Calculated properties

Compound & Symmetry & System & Method & Remark & Result \\
\hline
trigonal Ge$_{2}$Sb$_{2}$Te$_{5}$(0001) deposited on tetragonal MgAs$_{4}$(100) & - & - & r2SCAN+rVV10 & - & work of separation 0.257 J/m²; shortest distance across 2.80 Å; interface dipole -0.164 eV \\
tetragonal MnIr(112)/cubic LiBr(100) Schottky contact, lattice match 3 & - & - & r2SCAN+rVV10 with HSE06 band edges & this method failed a lab check: a barrier's change between two metals on one substrate & electron barrier 2.71 eV; hole barrier 3.42 eV \\
scheelite CaWO$_{4}$(001) deposited on orthorhombic AlGaN$_{2}$(100) [wurtzite (11-20)] & - & - & r2SCAN+rVV10 & - & work of separation 2.29 J/m²; shortest distance across 1.79 Å; interface dipole 0.389 eV \\
P63/mmc MoS2(0001) on I-42m Ag2ZnSnS4(001) & - & - & r2SCAN+rVV10 & - & work of separation 0.403 J/m²; shortest distance across 2.55 Å; interface dipole -0.380 eV \\
rhombohedral Al$_{2}$O$_{3}$(0001) deposited on α-AlAsO$_{4}$(0001), lattice match 2 & - & - & r2SCAN+rVV10 & - & work of separation 1.82 J/m²; shortest distance across 1.74 Å; interface dipole -0.685 eV \\
hexagonal Mg(0001) deposited on bcc Nb(110) & - & - & r2SCAN+rVV10 & - & work of separation 2.59 J/m²; shortest distance across 2.96 Å; contact potential -0.785 eV \\
hexagonal GaPrSi & P$\bar{6}$m2 & - & r²SCAN & - & formation energy -0.78 eV/atom \\
scheelite-type CaZnF$_{4}$(112) deposited on rhombohedral SrNiF$_{6}$(10$\bar{1}$0) & - & - & r2SCAN+rVV10 & - & work of separation 0.533 J/m²; shortest distance across 2.30 Å; interface dipole 0.199 eV \\
Li4Re2O9 & P-3c1 & - & r²SCAN & - & density 5.85 g/cm³; energy above competing phases 25 meV/atom; cohesive energy 5.16 eV/atom \\
monolayer MgAl$_{2}$Se$_{4}$ stacked on monolayer MoTe$_{2}$ & - & - & r2SCAN+rVV10 & - & binding energy 14.0 meV/Å²; spacing 3.80 Å; interface dipole -0.0639 eV \\
cubic KBr(100) deposited on tetragonal Sr$_{4}$As$_{2}$O(001) & - & - & r2SCAN+rVV10 & - & work of separation 0.670 J/m²; shortest distance across 3.07 Å; interface dipole -0.522 eV \\
InGaN (In content 12.5%)/AlN heterojunction, coherently strained to (0001)-oriented Al$_{0.3125}$Ga$_{0.6875}$N & - & - & HSE06 + SOC & - & electron barrier from the first layer into the second 1.75 eV; calculated first layer's gap 2.74 eV; calculated second layer's gap 5.25 eV \\
orthorhombic Be$_{2}$OsNi$_{2}$Pa(201) surface & Cmmm & no spin & LDA & - & surface energy 2.40 J/m2 \\
Ni(001) on HfO2(001) (baddeleyite structure) & - & - & r2SCAN+rVV10 & this method failed a lab check: a work of adhesion's change between two substrates & work of separation 1.91 J/m²; work of adhesion (at most twice the metal's surface energy) 1.91 J/m²; contact angle 110 degrees \\
hexagonal BN(0001) deposited on trigonal Pd$_{3}$P$_{2}$S$_{8}$(0001) & - & - & r2SCAN+rVV10 & - & work of separation 0.134 J/m²; shortest distance across 3.15 Å; interface dipole -0.0593 eV \\
cubic Xe(100) deposited on cubic Ca$_{3}$BiN(100) & - & - & r2SCAN+rVV10 & - & work of separation 0.133 J/m²; shortest distance across 3.51 Å; interface dipole -0.469 eV \\
monolayer BiOI stacked on monolayer TeO$_{2}$ & - & - & HSE06 with r2SCAN's spin-orbit shift & - & calculated lower sheet's gap 3.67 eV; calculated upper sheet's gap 2.01 eV \\
monoclinic ordered In$_{0.8}$Ga$_{0.2}$N & P2$_{1}$ & - & r²SCAN & - & net magnetic moment 0.00 μB/atom \\
tetragonal ZnF$_{2}$(100)/tetragonal CuBSe$_{2}$(101) & - & - & r2SCAN+rVV10 with HSE06 band edges & - & valence offset (film less substrate) -4.16 eV; conduction offset (film less substrate) -0.351 eV \\
P42/mnm V8N(110) on Fd-3m Ge(110), fit 2 & - & - & r2SCAN+rVV10 & this method failed a lab check: work of separation & work of separation 3.60 J/m² \\
tetragonal Mn$_{2}$Au(001) deposited on cubic HfN(100) & - & - & r2SCAN+rVV10 & - & work of separation 3.72 J/m²; shortest distance across 2.03 Å; contact potential 1.65 eV \\
L10 NbIr(110) deposited on cubic BaZrO$_{3}$(110) & - & - & r2SCAN+rVV10 & this method failed a lab check: work of separation & work of separation 1.95 J/m² \\
orthorhombic MgGeN$_{2}$(100)/orthorhombic ScAlN$_{2}$(010) [wurtzite (10-10)] & - & - & r2SCAN+rVV10 with HSE06 band edges & - & valence offset (film less substrate) 0.113 eV; conduction offset (film less substrate) 0.0686 eV \\
cubic In$_{2}$Sc$_{6}$O & Fm$\bar{3}$m & - & r²SCAN & - & density 4.73 g/cm³; energy above competing phases 24 meV/atom; cohesive energy 4.58 eV/atom; states at Fermi level 0.72 per eV per atom \\
TaSi2 on CdSe(10-10) & - & - & r²SCAN & - & interface energy 1.76 J/m² \\
hexagonal Nb$_{2}$AlC(0001) deposited on rhombohedral AlF$_{3}$(0001) & - & - & r2SCAN+rVV10 & this method failed a lab check: work of separation & work of separation 1.92 J/m² \\
trigonal PtSe$_{2}$(0001) deposited on cubic Li$_{2}$Te(110), lattice match 2 & - & - & r2SCAN+rVV10 & - & shortest distance across 2.75 Å; interface dipole 0.277 eV \\
DyNi2Si2 & I4/mmm, no. 139 & - & r²SCAN & - & density 7.59 g/cm³; energy above competing phases -59 meV/atom; states at Fermi level 0.60 per eV per atom \\
orthorhombic CaTiO$_{3}$(010) deposited on TiO$_{2}$(112) [I4$_{1}$/amd] & - & - & r2SCAN+rVV10 & - & work of separation 1.65 J/m²; shortest distance across 1.86 Å; interface dipole -0.997 eV \\
tetragonal CuGaS$_{2}$(110)/orthorhombic Sc$_{2}$Se$_{3}$(001) & - & - & r2SCAN+rVV10 with HSE06 band edges & - & valence offset (film less substrate) -0.0918 eV; conduction offset (film less substrate) 0.843 eV \\
fcc Au(111)/rhombohedral LiNbO$_{3}$(11$\bar{2}$0) Schottky contact & - & - & r2SCAN+rVV10 with HSE06 band edges & this method failed a lab check: a barrier's change between two metals on one substrate & electron barrier 1.20 eV; hole barrier 3.84 eV \\
α-W(100) deposited on α-Ta(100), lattice match 4 & - & - & r2SCAN+rVV10 & - & work of separation 7.89 J/m²; shortest distance across 2.81 Å; contact potential 0.172 eV \\